Calculated properties

| Compound | Space group | Case | Theory | Result |
|---|---|---|---|---|
| CuPt-ordered In0.5Ga0.5P | - | - | PET-MAD-S 1.6 (machine-learned potential) | V/N 23.0 Å^3/atom |
| monoclinic ordered Hf0.25Zr0.5Ti0.25Si | No. 6 | substitutional Nb on the Zr site (site 4 of 4), Nb doping level: 25% | r2SCAN meta-GGA | electronic DOS in a window of about ±0.4 eV centered on the Fermi energy 0.335 states/eV per atom |